Simulation summary

monoclinic HfO2 in P2_1/c, no. 14, Cu-Sc pair (Cu(i)–Sc(Hf)), charge -1, spin 1/2, about C1 symmetry, nucleus: Sc with 7 O at 2.11 to 2.31 Å and 1 Cu at 2.58 Å, part of the defect, 2.58 Å from the atom with the most spin by PBEsol on HSE06 geometries (remark: transition-metal guests' couplings missed their lab check; this charge is never the stable one) => scandium-45 isotropic hyperfine constant -2.23 MHz, anisotropic hyperfine constant b of ⁴⁵Sc (A∥ = a + 2b) 0.67 MHz
A-La2O3, Sc incorporated on the La sublattice (ScLa), charge +1, spin 1/2, about Cs symmetry, nucleus: Sc with 4 O at 1.99 to 2.02 Å, part of the defect, 3.15 Å from the atom with the most spin by r2SCAN on HSE06 geometries (remark: transition-metal guests' couplings missed their lab check) => scandium-45 isotropic hyperfine constant -8.72 MHz, anisotropic hyperfine constant b of ⁴⁵Sc (A∥ = a + 2b) -0.59 MHz